Relaxed structures from a DFT study of Fe on Ga's site next to Sn on Ga's site in GaN (P63mc)

They can include metastable forms and reference structures, such as a clean host or a free molecule. Learned potentials proposed many of the starting structures, and made any amorphous part.

A periodic cell (FeGa148N150Sn, charge +1, net moment 5 μB), relaxed in HSE06:
300
Lattice="15.9242 0 0 -7.9621 13.7908 0 0 0 15.534" pbc="T T T"
Ga 6.381 1.842 0.005
Ga 9.552 1.84 0.001
Ga 12.724 1.842 0.005
Fe -0.032 1.857 0.037
Ga 3.224 1.858 0.04
Ga -1.603 4.607 0.005
Ga 1.595 4.606 0.008
Ga 4.785 4.604 0.004
Ga 7.964 4.598 0
Ga 11.143 4.599 -0.001
Ga -3.188 7.355 0.001
Ga -0.001 7.357 0
Ga 3.186 7.358 0
Ga 6.371 7.354 0.001
Ga 9.554 7.352 0
Ga -4.775 10.101 0.005
Ga -1.591 10.112 0
Ga 1.592 10.113 -0.001
Ga 4.775 10.11 0
Ga 7.959 10.102 0.004
Ga -6.367 12.827 0.04
Ga -3.18 12.868 0.007
Ga 0.002 12.87 0
Ga 3.182 12.87 -0.001
Ga 6.362 12.864 0.008
N -0.004 1.841 1.982
N 3.189 1.84 1.972
N 6.369 1.838 1.954
N 9.553 1.839 1.952
N 12.737 1.838 1.954
N -1.593 4.598 1.954
N 1.593 4.597 1.956
N 4.776 4.597 1.954
N 7.961 4.597 1.951
N 11.146 4.597 1.951
N -3.186 7.355 1.952
N -0.001 7.355 1.951
N 3.185 7.355 1.951
N 6.369 7.355 1.951
N 9.554 7.355 1.951
N -4.778 10.113 1.954
N -1.593 10.113 1.951
N 1.592 10.113 1.951
N 4.777 10.112 1.951
N 7.961 10.113 1.954
N -6.37 12.866 1.972
N -3.186 12.872 1.956
N -0.001 12.871 1.951
N 3.184 12.871 1.951
N 6.369 12.871 1.956
Ga 1.596 0.917 2.604
Ga 4.785 0.917 2.601
Ga 7.964 0.918 2.589
Ga 11.143 0.918 2.589
Ga 14.32 0.915 2.602
Ga -0.002 3.689 2.602
Ga 3.186 3.685 2.601
Ga 6.371 3.679 2.59
Ga 9.554 3.678 2.588
Ga 12.736 3.679 2.59
Ga -1.594 6.439 2.589
Ga 1.592 6.44 2.589
Ga 4.777 6.438 2.589
Ga 7.962 6.435 2.588
Ga 11.146 6.435 2.588
Ga -3.183 9.192 2.589
Ga 0 9.194 2.588
Ga 3.183 9.194 2.588
Ga 6.367 9.192 2.589
Ga 9.554 9.191 2.59
Ga -4.771 11.946 2.601
Ga -1.59 11.95 2.589
Ga 4.773 11.949 2.589
Ga 7.956 11.946 2.601
Ga 1.592 11.951 2.587
N 4.778 0.919 4.55
N 7.962 0.918 4.541
N 11.145 0.919 4.54
N 3.185 3.678 4.549
N 6.37 3.678 4.541
N 9.554 3.677 4.54
N 12.738 3.678 4.541
N -1.593 6.437 4.54
N 1.592 6.437 4.541
N 4.777 6.436 4.54
N 7.961 6.435 4.54
N 11.146 6.436 4.54
N -3.185 9.194 4.54
N 0 9.194 4.539
N 3.184 9.194 4.54
N 6.368 9.193 4.54
N 9.554 9.193 4.541
N -4.777 11.951 4.55
N -1.592 11.951 4.54
N 1.592 11.951 4.539
N 4.775 11.951 4.541
N 7.961 11.951 4.549
N 1.594 0.918 4.553
N 14.329 0.918 4.551
N -0.001 3.68 4.551
Ga -0.002 1.839 5.18
Ga 3.187 1.84 5.184
Ga 6.374 1.84 5.177
Ga 9.554 1.839 5.175
Ga 12.734 1.84 5.177
Ga -1.597 4.6 5.177
Ga 1.592 4.602 5.179
Ga 4.78 4.6 5.177
Ga 7.963 4.598 5.175
Ga 11.145 4.598 5.175
Ga -3.186 7.355 5.175
Ga -0.001 7.357 5.176
Ga 3.185 7.356 5.176
Ga 6.37 7.354 5.175
Ga 9.554 7.353 5.175
Ga -4.777 10.108 5.177
Ga -1.592 10.112 5.176
Ga 1.592 10.113 5.175
Ga 4.775 10.112 5.176
Ga 7.961 10.108 5.177
Ga -6.37 12.869 5.184
Ga -3.181 12.869 5.178
Ga 0.001 12.87 5.176
Ga 3.183 12.87 5.176
Ga 6.365 12.868 5.179
N -0.001 1.839 7.139
N 3.185 1.839 7.141
N 6.372 1.84 7.129
N 9.554 1.839 7.128
N 12.735 1.84 7.129
N -1.596 4.599 7.129
N 1.592 4.601 7.13
N 4.78 4.599 7.129
N 7.962 4.597 7.128
N 11.145 4.597 7.128
N -3.186 7.355 7.128
N -0.001 7.356 7.129
N 3.184 7.356 7.129
N 6.37 7.354 7.128
N 9.554 7.354 7.128
N -4.777 10.109 7.129
N -1.592 10.113 7.129
N 1.592 10.113 7.129
N 4.776 10.112 7.129
N 7.961 10.109 7.129
N -6.37 12.87 7.141
N -3.182 12.869 7.13
N 0 12.871 7.129
N 3.183 12.871 7.129
N 6.366 12.869 7.13
Ga 1.592 0.919 7.764
Ga 4.786 0.916 7.756
Ga 7.965 0.918 7.762
Ga 11.143 0.918 7.762
Ga 14.322 0.917 7.755
Ga -0.003 3.686 7.755
Ga 3.187 3.687 7.755
Ga 6.372 3.679 7.762
Ga 9.554 3.678 7.763
Ga 12.735 3.679 7.762
Ga -1.594 6.439 7.762
Ga 1.592 6.441 7.764
Ga 4.777 6.439 7.762
Ga 7.962 6.435 7.763
Ga 11.146 6.435 7.762
Ga -3.183 9.191 7.762
Ga 0 9.194 7.763
Ga 3.183 9.194 7.763
Ga 6.367 9.191 7.762
Ga 9.554 9.19 7.762
Ga -4.771 11.945 7.756
Ga -1.589 11.949 7.764
Ga 4.772 11.949 7.764
Ga 7.955 11.945 7.755
Ga 1.592 11.951 7.763
N 1.592 0.919 9.746
N 4.788 0.915 9.713
N 7.964 0.918 9.716
N 11.143 0.917 9.716
N 14.32 0.916 9.712
N -0.003 3.688 9.712
N 3.187 3.689 9.712
N 6.37 3.678 9.717
N 9.554 3.677 9.716
N 12.737 3.678 9.716
N -1.593 6.439 9.715
N 1.592 6.438 9.719
N 4.777 6.439 9.716
N 7.961 6.436 9.717
N 11.146 6.436 9.716
N -3.183 9.192 9.716
N 0 9.194 9.717
N 3.184 9.194 9.717
N 6.366 9.192 9.716
N 9.554 9.192 9.717
N -4.769 11.944 9.713
N 7.953 11.944 9.712
N -1.591 11.951 9.719
N 1.592 11.951 9.717
N 4.775 11.951 9.719
Ga 6.381 1.841 10.347
Ga 12.727 1.842 10.346
Ga -0.027 1.854 10.302
Ga 3.211 1.854 10.301
Ga -1.602 4.606 10.346
Ga 1.592 4.604 10.347
Ga 4.785 4.605 10.348
Ga -4.774 10.102 10.347
Ga 7.958 10.101 10.348
Ga -6.37 12.84 10.302
Ga -3.18 12.868 10.349
Ga 6.363 12.867 10.347
Ga 9.554 1.84 10.35
Ga 7.964 4.598 10.351
Ga 11.143 4.598 10.351
Ga -3.187 7.354 10.35
Ga -0.001 7.358 10.352
Ga 3.185 7.358 10.352
Ga 6.37 7.354 10.351
Ga 9.554 7.352 10.351
Ga -1.591 10.111 10.352
Ga 1.592 10.113 10.352
Ga 4.775 10.111 10.352
Ga 0.002 12.87 10.352
Ga 3.182 12.87 10.352
N 6.387 1.844 12.303
N 9.554 1.841 12.304
N 12.72 1.845 12.301
N -0.076 1.882 12.279
N 3.261 1.883 12.277
N -1.608 4.61 12.301
N 1.593 4.595 12.306
N 4.79 4.609 12.303
N 7.964 4.598 12.305
N 11.143 4.599 12.305
N -3.188 7.354 12.304
N -0.001 7.355 12.307
N 3.185 7.355 12.306
N 6.371 7.353 12.304
N 9.554 7.352 12.305
N -4.774 10.095 12.303
N -1.593 10.112 12.306
N 1.592 10.113 12.306
N 4.777 10.112 12.306
N 7.958 10.095 12.303
N -6.37 12.783 12.277
N -3.188 12.872 12.308
N 0 12.872 12.306
N 3.184 12.872 12.307
N 6.371 12.871 12.306
Sn 1.594 0.918 12.931
Ga 7.973 0.918 12.943
Ga 11.134 0.918 12.944
Ga 14.272 0.911 12.947
Ga -0.023 3.733 12.947
Ga 6.379 3.683 12.944
Ga 9.554 3.679 12.943
Ga 12.728 3.683 12.944
Ga -1.598 6.447 12.944
Ga 1.592 6.446 12.944
Ga 4.782 6.446 12.944
Ga 7.963 6.435 12.943
Ga 11.145 6.435 12.943
Ga -3.179 9.184 12.943
Ga 0.001 9.195 12.943
Ga 3.183 9.195 12.943
Ga 6.362 9.184 12.944
Ga 9.554 9.182 12.944
Ga -1.584 11.947 12.944
Ga 1.592 11.95 12.943
Ga 4.768 11.946 12.944
Ga 4.833 0.913 12.951
Ga 3.207 3.729 12.95
Ga -4.744 11.906 12.951
Ga 7.928 11.906 12.95
N 4.782 0.919 14.898
N 7.963 0.918 14.896
N 11.142 0.919 14.896
N 14.316 0.911 14.893
N -0.001 3.694 14.893
N 3.185 3.677 14.898
N 6.369 3.677 14.897
N 9.553 3.677 14.895
N 12.738 3.678 14.896
N -1.595 6.44 14.896
N 1.594 6.438 14.896
N 4.777 6.437 14.896
N 7.961 6.436 14.895
N 11.146 6.436 14.895
N -3.184 9.193 14.896
N 0 9.194 14.895
N 3.184 9.194 14.895
N 6.368 9.193 14.896
N 9.554 9.194 14.897
N -4.775 11.947 14.898
N 4.776 11.949 14.896
N -1.594 11.952 14.896
N 1.592 11.951 14.895
N 7.962 11.951 14.898
N 1.612 0.908 14.974

A periodic cell (FeGa148N150Sn, net moment 4 μB), relaxed in HSE06:
300
Lattice="15.9242 0 0 -7.9621 13.7908 0 0 0 15.534" pbc="T T T"
Ga 3.237 1.837 0.007
Ga 9.546 1.839 -0.001
Ga 12.693 1.842 0.001
Ga -1.619 4.635 0.001
Ga 1.625 4.635 0
Ga -3.19 7.362 -0.001
Ga 6.371 7.354 -0.001
Ga -6.342 12.826 0.007
Ga 6.352 12.823 0
N 11.148 4.596 1.95
N -0.006 1.842 2.026
N 3.196 1.843 1.967
N 6.375 1.84 1.953
N 9.555 1.839 1.952
N 12.738 1.838 1.951
N -1.593 4.598 1.951
N 1.592 4.597 1.953
N 4.779 4.599 1.953
N 7.963 4.597 1.95
N -3.186 7.354 1.952
N 0 7.355 1.952
N 3.186 7.356 1.952
N 6.371 7.354 1.952
N 9.555 7.353 1.95
N -4.776 10.108 1.952
N -1.592 10.112 1.951
N 1.592 10.113 1.952
N 4.777 10.111 1.952
N 7.961 10.11 1.953
N -6.369 12.859 1.967
N -3.185 12.871 1.952
N 0 12.871 1.951
N 3.184 12.871 1.952
N 6.369 12.87 1.953
Ga 1.624 0.901 2.61
Ga 4.788 0.917 2.594
Ga 7.963 0.918 2.589
Ga 11.14 0.917 2.591
Ga 14.304 0.903 2.62
Ga 0 3.708 2.62
Ga 3.191 3.68 2.596
Ga 6.372 3.678 2.588
Ga 9.553 3.678 2.588
Ga 12.736 3.679 2.592
Ga -1.594 6.442 2.591
Ga 1.594 6.442 2.591
Ga 4.779 6.436 2.589
Ga 7.963 6.435 2.588
Ga 11.145 6.436 2.588
Ga -3.184 9.193 2.589
Ga -0.001 9.196 2.588
Ga 3.184 9.194 2.589
Ga 6.369 9.191 2.588
Ga 9.555 9.191 2.588
Ga -4.771 11.943 2.594
Ga 4.772 11.946 2.591
Ga 7.963 11.945 2.596
Ga -1.592 11.951 2.587
Ga 1.59 11.951 2.588
N 4.78 0.919 4.545
N 7.963 0.919 4.541
N 11.147 0.919 4.541
N 3.184 3.679 4.546
N 6.37 3.678 4.54
N 9.555 3.677 4.54
N 12.74 3.677 4.542
N -1.593 6.435 4.541
N 1.592 6.437 4.541
N 4.777 6.436 4.54
N 7.962 6.435 4.54
N 11.147 6.435 4.54
N -3.184 9.193 4.54
N 0 9.194 4.54
N 3.184 9.194 4.541
N 6.368 9.193 4.54
N 9.554 9.192 4.54
N -4.776 11.95 4.545
N -1.592 11.951 4.539
N 1.592 11.952 4.54
N 4.776 11.951 4.541
N 7.96 11.951 4.546
N 1.595 0.917 4.551
N 14.328 0.917 4.556
N 0 3.682 4.556
Ga 0.002 1.837 5.186
Ga 3.189 1.839 5.185
Ga 6.372 1.84 5.178
Ga 9.553 1.839 5.178
Ga 12.734 1.84 5.187
Ga -1.597 4.6 5.187
Ga 1.597 4.601 5.186
Ga 4.78 4.598 5.178
Ga 7.962 4.597 5.178
Ga 11.145 4.598 5.178
Ga -3.187 7.356 5.178
Ga 0 7.357 5.178
Ga 3.186 7.356 5.178
Ga 6.37 7.354 5.177
Ga 9.554 7.355 5.178
Ga -4.777 10.11 5.178
Ga -1.593 10.114 5.177
Ga 1.591 10.113 5.177
Ga 4.777 10.111 5.178
Ga 7.962 10.109 5.178
Ga -6.369 12.867 5.185
Ga -3.183 12.87 5.179
Ga -0.001 12.871 5.177
Ga 3.183 12.87 5.178
Ga 6.367 12.865 5.186
N 0 1.838 7.134
N 3.184 1.839 7.133
N 6.371 1.84 7.128
N 9.553 1.839 7.128
N 12.737 1.839 7.133
N -1.595 4.598 7.133
N 1.592 4.6 7.132
N 4.779 4.599 7.127
N 7.962 4.597 7.129
N 11.145 4.597 7.129
N -3.186 7.355 7.128
N -0.001 7.356 7.129
N 3.185 7.356 7.129
N 6.369 7.355 7.129
N 9.554 7.355 7.129
N -4.779 10.111 7.128
N -1.593 10.113 7.129
N 1.591 10.113 7.129
N 4.776 10.112 7.129
N 7.961 10.11 7.127
N -6.371 12.871 7.133
N -3.184 12.87 7.127
N -0.001 12.871 7.129
N 3.183 12.871 7.129
N 6.366 12.87 7.132
Ga 1.593 0.919 7.782
Ga 4.779 0.918 7.765
Ga 7.96 0.919 7.766
Ga 11.143 0.918 7.766
Ga 14.331 0.918 7.769
Ga 0 3.678 7.769
Ga 3.187 3.68 7.765
Ga 6.369 3.678 7.767
Ga 9.553 3.678 7.766
Ga 12.736 3.679 7.767
Ga -1.594 6.439 7.766
Ga 1.592 6.438 7.767
Ga 4.777 6.436 7.766
Ga 7.961 6.436 7.766
Ga 11.145 6.436 7.766
Ga -3.186 9.195 7.766
Ga -0.002 9.195 7.766
Ga 3.184 9.194 7.765
Ga 6.369 9.193 7.766
Ga 9.554 9.194 7.767
Ga 7.961 11.948 7.765
Ga -4.776 11.951 7.765
Ga -1.594 11.952 7.767
Ga 1.59 11.952 7.766
Ga 4.774 11.95 7.767
N 1.592 0.919 9.733
N 4.784 0.916 9.709
N 7.962 0.919 9.716
N 11.141 0.917 9.716
N 14.324 0.915 9.717
N -0.001 3.685 9.717
N 3.187 3.688 9.708
N 6.369 3.678 9.719
N 9.553 3.678 9.718
N 12.736 3.679 9.717
N -1.594 6.441 9.716
N 1.591 6.442 9.717
N 4.777 6.438 9.717
N 7.961 6.436 9.718
N 11.145 6.436 9.718
N -3.185 9.194 9.716
N -0.002 9.196 9.717
N 3.182 9.195 9.717
N 6.367 9.192 9.717
N 9.553 9.193 9.719
N -4.772 11.947 9.709
N 4.771 11.949 9.717
N 7.954 11.944 9.707
N -1.593 11.952 9.718
N 1.589 11.952 9.717
Ga 12.732 1.839 10.346
Ga -1.596 4.602 10.347
Ga 1.598 4.6 10.346
Ga 6.369 12.864 10.346
Ga -0.008 1.843 10.372
Ga 3.198 1.848 10.359
Ga 6.368 1.838 10.356
Ga 9.55 1.839 10.353
Ga 4.777 4.6 10.357
Ga 7.96 4.597 10.355
Ga 11.144 4.598 10.354
Ga -3.187 7.358 10.353
Ga -0.001 7.358 10.352
Ga 3.186 7.357 10.353
Ga 6.369 7.355 10.354
Ga 9.553 7.356 10.355
Ga -4.778 10.114 10.356
Ga -1.595 10.115 10.353
Ga 1.59 10.114 10.352
Ga 4.776 10.111 10.353
Ga 7.959 10.112 10.357
Ga -6.372 12.854 10.359
Ga -3.189 12.873 10.354
Ga -0.003 12.872 10.353
Ga 3.181 12.87 10.352
N 6.391 1.841 12.306
N 9.551 1.84 12.305
N 12.707 1.841 12.3
N -0.077 1.882 12.302
N 3.276 1.905 12.277
N -1.611 4.622 12.3
N 1.598 4.61 12.301
N 4.79 4.62 12.309
N 7.964 4.599 12.307
N 11.143 4.599 12.308
N -3.188 7.357 12.305
N -0.001 7.361 12.307
N 3.185 7.36 12.306
N 6.37 7.355 12.307
N 9.553 7.352 12.307
N -4.769 10.093 12.306
N -1.593 10.114 12.307
N 1.59 10.114 12.306
N 4.773 10.109 12.306
N 7.948 10.09 12.309
N -6.382 12.759 12.277
N -3.187 12.872 12.307
N -0.001 12.87 12.307
N 3.179 12.869 12.307
N 6.36 12.859 12.301
Fe 1.658 0.881 12.849
Ga 4.784 0.93 12.933
Ga 7.964 0.918 12.941
Ga 11.132 0.916 12.937
Ga 14.31 0.917 12.882
Ga -0.009 3.697 12.882
Ga 3.198 3.686 12.936
Ga 6.369 3.678 12.938
Ga 9.552 3.677 12.94
Ga 12.737 3.679 12.932
Ga -1.598 6.449 12.937
Ga 1.593 6.443 12.936
Ga 4.78 6.443 12.943
Ga 7.961 6.436 12.941
Ga 11.145 6.437 12.94
Ga -3.183 9.192 12.941
Ga -0.002 9.198 12.941
Ga 3.181 9.195 12.94
Ga 6.364 9.187 12.943
Ga 9.553 9.193 12.938
Ga -4.784 11.94 12.933
Ga 4.771 11.947 12.935
Ga 7.961 11.936 12.936
Ga -1.598 11.955 12.94
Ga 1.587 11.95 12.941
N 1.693 0.861 14.948
N 4.804 0.914 14.895
N 7.967 0.916 14.896
N 11.131 0.913 14.894
N 14.256 0.875 14.865
N 3.187 3.68 14.902
N 6.372 3.678 14.896
N 9.555 3.676 14.896
N 12.742 3.676 14.895
N 0.001 3.765 14.865
N 4.777 6.439 14.899
N 7.962 6.435 14.896
N 11.148 6.435 14.896
N -1.596 6.452 14.894
N 1.596 6.454 14.893
N -3.18 9.191 14.896
N 0 9.197 14.896
N 3.181 9.195 14.895
N 6.366 9.191 14.899
N 9.555 9.191 14.896
N -4.76 11.93 14.895
N -1.589 11.949 14.895
N 1.589 11.95 14.896
N 4.763 11.939 14.893
N 7.961 11.948 14.902
Sn 0.025 1.824 15.493
Ga 6.382 1.839 15.531
Ga 4.784 4.6 15.532
Ga 7.962 4.598 15.53
Ga 11.141 4.6 15.53
Ga 0 7.364 15.532
Ga 3.19 7.364 15.532
Ga 9.553 7.354 15.53
Ga -4.772 10.102 15.531
Ga -1.592 10.114 15.531
Ga 1.591 10.114 15.532
Ga 4.772 10.103 15.532
Ga 7.962 10.105 15.532
Ga -3.18 12.868 15.528
Ga -0.001 12.87 15.531
Ga 3.177 12.866 15.532

A periodic cell (FeGa148N150Sn, charge +1, net moment 5 μB), relaxed in DD-r2SCAN (18.4% exact exchange):
300
Lattice="15.8551 0 0 -7.9275 13.7309 0 0 0 15.4707" pbc="T T T"
Fe -0.033 1.849 0.039
Ga 6.353 1.834 0.006
Ga 9.51 1.833 0.003
Ga 12.668 1.834 0.007
Ga 3.211 1.85 0.042
Ga -1.597 4.589 0.007
Ga 1.588 4.588 0.009
Ga 4.764 4.584 0.006
Ga 7.929 4.579 0.001
Ga 11.094 4.579 0.001
Ga -3.174 7.324 0.003
Ga -0.001 7.326 0.001
Ga 3.172 7.327 0.002
Ga 6.343 7.323 0.002
Ga 9.512 7.321 0.001
Ga -4.754 10.058 0.006
Ga -1.584 10.068 0.001
Ga 1.585 10.07 0
Ga 4.753 10.066 0.002
Ga 7.924 10.059 0.006
Ga -6.339 12.771 0.042
Ga -3.166 12.812 0.009
Ga 0.001 12.815 0.001
Ga 3.168 12.815 0.001
Ga 6.334 12.808 0.009
N 6.341 1.831 1.947
N 9.512 1.832 1.945
N 12.682 1.831 1.947
N -1.587 4.579 1.947
N 1.585 4.577 1.95
N 4.755 4.577 1.947
N 7.927 4.577 1.944
N 11.098 4.577 1.944
N -3.173 7.324 1.945
N -0.001 7.323 1.944
N 3.171 7.324 1.944
N 6.341 7.323 1.945
N 9.512 7.323 1.944
N -4.757 10.069 1.947
N -1.587 10.07 1.944
N 1.585 10.069 1.944
N 4.756 10.069 1.944
N 7.926 10.07 1.947
N -3.173 12.816 1.949
N -0.001 12.816 1.944
N 3.17 12.816 1.944
N 6.342 12.815 1.95
N -0.004 1.833 1.98
N 3.175 1.833 1.966
N -6.342 12.811 1.966
Ga 1.589 0.913 2.597
Ga 4.764 0.913 2.593
Ga 7.929 0.914 2.58
Ga 11.094 0.914 2.581
Ga 14.258 0.911 2.595
Ga -0.003 3.674 2.595
Ga 3.172 3.669 2.593
Ga 6.343 3.663 2.581
Ga 9.512 3.662 2.579
Ga 12.681 3.663 2.581
Ga -1.587 6.412 2.581
Ga 1.585 6.413 2.581
Ga 4.756 6.41 2.58
Ga 7.927 6.408 2.579
Ga 11.097 6.408 2.579
Ga -3.17 9.153 2.58
Ga 0 9.155 2.579
Ga 3.169 9.155 2.579
Ga 6.339 9.153 2.58
Ga 9.512 9.152 2.581
Ga -4.751 11.894 2.593
Ga -1.583 11.898 2.58
Ga 1.585 11.899 2.579
Ga 4.752 11.898 2.581
Ga 7.921 11.895 2.593
N 1.586 0.915 4.537
N 4.757 0.915 4.533
N 7.927 0.915 4.523
N 11.097 0.915 4.523
N 14.266 0.914 4.535
N -0.001 3.665 4.535
N 3.17 3.662 4.533
N 6.342 3.662 4.524
N 9.512 3.662 4.522
N 12.683 3.662 4.524
N -1.586 6.409 4.523
N 1.585 6.409 4.523
N 4.755 6.409 4.523
N 7.927 6.408 4.522
N 11.098 6.408 4.522
N -3.171 9.154 4.523
N -0.001 9.154 4.522
N 3.17 9.154 4.523
N 6.34 9.154 4.523
N 9.512 9.154 4.524
N -4.757 11.899 4.533
N -1.585 11.9 4.523
N 1.585 11.9 4.522
N 4.754 11.899 4.523
N 7.926 11.9 4.533
Ga -0.002 1.832 5.161
Ga 3.173 1.832 5.165
Ga 6.346 1.833 5.158
Ga 9.512 1.832 5.156
Ga 12.678 1.833 5.158
Ga -1.591 4.581 5.158
Ga 1.585 4.583 5.16
Ga 4.759 4.58 5.157
Ga 7.928 4.578 5.156
Ga 11.096 4.578 5.156
Ga -3.173 7.323 5.156
Ga -0.001 7.325 5.156
Ga 3.171 7.325 5.156
Ga 6.342 7.323 5.156
Ga 9.512 7.322 5.156
Ga -4.757 10.065 5.158
Ga -1.585 10.069 5.156
Ga 1.585 10.07 5.156
Ga 4.754 10.068 5.156
Ga 7.926 10.065 5.157
Ga -6.343 12.813 5.165
Ga -3.168 12.813 5.159
Ga 0 12.815 5.156
Ga 3.169 12.815 5.156
Ga 6.337 12.812 5.16
N -0.001 1.831 7.112
N 3.171 1.831 7.114
N 6.345 1.833 7.101
N 9.512 1.832 7.1
N 12.68 1.833 7.102
N -1.59 4.58 7.102
N 1.585 4.581 7.103
N 4.759 4.579 7.101
N 7.927 4.578 7.1
N 11.097 4.578 7.1
N -3.173 7.323 7.1
N -0.001 7.324 7.101
N 3.17 7.324 7.101
N 6.342 7.323 7.1
N 9.512 7.322 7.1
N -4.757 10.066 7.101
N -1.586 10.069 7.101
N 1.585 10.07 7.101
N 4.755 10.069 7.101
N 7.926 10.066 7.101
N -6.343 12.815 7.114
N -3.169 12.814 7.102
N 0 12.815 7.101
N 3.169 12.815 7.101
N 6.338 12.813 7.103
Ga 1.584 0.916 7.735
Ga 4.765 0.913 7.726
Ga 7.93 0.915 7.732
Ga 11.094 0.914 7.732
Ga 14.26 0.913 7.725
Ga -0.003 3.671 7.725
Ga 3.173 3.671 7.726
Ga 6.344 3.664 7.732
Ga 9.512 3.662 7.733
Ga 12.68 3.664 7.732
Ga -1.587 6.412 7.732
Ga 1.585 6.413 7.734
Ga 4.756 6.411 7.732
Ga 7.927 6.408 7.733
Ga 11.097 6.408 7.733
Ga -3.169 9.152 7.732
Ga 0 9.155 7.733
Ga 3.169 9.155 7.733
Ga 6.339 9.152 7.732
Ga 9.512 9.151 7.732
Ga -4.75 11.894 7.726
Ga -1.582 11.898 7.734
Ga 1.585 11.899 7.733
Ga 4.751 11.898 7.734
Ga 7.92 11.893 7.726
N 1.585 0.916 9.709
N 4.767 0.912 9.674
N 7.93 0.914 9.677
N 11.094 0.914 9.677
N 14.258 0.912 9.674
N -0.003 3.673 9.674
N 3.173 3.673 9.674
N 6.342 3.663 9.679
N 9.512 3.662 9.678
N 12.681 3.663 9.678
N -1.586 6.412 9.677
N 1.585 6.41 9.68
N 4.756 6.411 9.677
N 7.927 6.408 9.678
N 11.098 6.408 9.678
N -3.169 9.152 9.677
N 0 9.155 9.679
N 3.169 9.155 9.679
N 6.338 9.152 9.677
N 9.512 9.153 9.679
N -4.748 11.892 9.674
N -1.585 11.899 9.681
N 1.585 11.9 9.679
N 4.754 11.899 9.68
N 7.918 11.892 9.674
Ga -0.028 1.847 10.262
Ga 3.198 1.847 10.261
Ga 6.353 1.834 10.307
Ga 9.512 1.832 10.31
Ga 12.671 1.834 10.305
Ga -1.595 4.586 10.305
Ga 1.585 4.584 10.306
Ga 4.764 4.586 10.307
Ga 7.929 4.579 10.311
Ga 11.095 4.579 10.311
Ga -3.173 7.323 10.31
Ga -0.002 7.326 10.311
Ga 3.171 7.326 10.311
Ga 6.342 7.323 10.31
Ga 9.512 7.32 10.311
Ga -4.754 10.058 10.307
Ga -1.584 10.067 10.311
Ga 1.585 10.07 10.311
Ga 4.754 10.067 10.311
Ga 7.923 10.058 10.307
Ga -6.343 12.784 10.261
Ga -3.166 12.812 10.308
Ga 0.002 12.815 10.311
Ga 3.167 12.815 10.311
Ga 6.335 12.812 10.306
N -0.078 1.876 12.23
N 3.249 1.877 12.227
N -6.343 12.725 12.227
N 6.359 1.837 12.254
N 9.512 1.834 12.255
N 12.663 1.838 12.252
N -1.602 4.591 12.252
N 1.586 4.575 12.257
N 4.77 4.59 12.254
N 7.93 4.579 12.256
N 11.094 4.579 12.256
N -3.175 7.322 12.255
N -0.002 7.323 12.258
N 3.171 7.324 12.257
N 6.344 7.322 12.255
N 9.512 7.32 12.256
N -4.753 10.051 12.254
N -1.587 10.069 12.257
N 1.585 10.069 12.257
N 4.756 10.068 12.257
N 7.923 10.051 12.254
N -3.175 12.817 12.26
N 0 12.816 12.257
N 3.17 12.817 12.258
N 6.344 12.815 12.257
Sn 1.587 0.914 12.879
Ga 4.813 0.91 12.9
Ga 7.939 0.915 12.892
Ga 11.085 0.915 12.893
Ga 14.208 0.908 12.895
Ga -0.024 3.718 12.895
Ga 3.194 3.713 12.899
Ga 6.351 3.668 12.893
Ga 9.512 3.663 12.891
Ga 12.673 3.668 12.892
Ga -1.592 6.419 12.893
Ga 1.585 6.418 12.892
Ga 4.761 6.419 12.892
Ga 7.928 6.407 12.891
Ga 11.096 6.407 12.891
Ga -3.165 9.144 12.892
Ga 6.334 9.144 12.892
Ga 9.512 9.142 12.893
Ga 0.001 9.155 12.892
Ga 3.168 9.155 12.891
Ga -4.724 11.854 12.9
Ga -1.578 11.895 12.893
Ga 1.585 11.898 12.892
Ga 4.747 11.895 12.892
Ga 7.894 11.854 12.899
N 4.761 0.916 14.838
N 7.928 0.914 14.836
N 11.092 0.915 14.836
N 14.251 0.906 14.832
N -0.002 3.682 14.832
N 3.171 3.661 14.838
N 6.341 3.662 14.837
N 9.512 3.662 14.836
N 12.683 3.662 14.837
N -1.588 6.413 14.836
N 1.587 6.411 14.836
N 4.756 6.409 14.836
N 7.926 6.408 14.836
N 11.098 6.409 14.836
N -3.17 9.154 14.836
N 0 9.155 14.835
N 3.17 9.154 14.835
N 6.34 9.153 14.836
N 9.512 9.154 14.837
N -4.755 11.896 14.838
N -1.587 11.901 14.836
N 1.585 11.9 14.835
N 4.755 11.897 14.836
N 7.928 11.9 14.838
N 1.607 0.903 14.915
